Simulation summary

At the r2SCAN level, TlCl in Fm-3m shows an effective mass of electrons of 0.35 m_e. Measurements on TlCl (Pm-3m) find an electron mass of 0.56 m_e (polaron mass, cyclotron resonance). According to LDA, monoclinic Ba₂Mg₄Bi₃As in No. 8 (remark: doubtful) has an effective mass of electrons of 0.31 m_e.